DFT results

Formula, Symmetry, Theory, V/N [A^3/atom]
rubidium chromium fluoride RbCrF5, P1, PBE+U, 16.8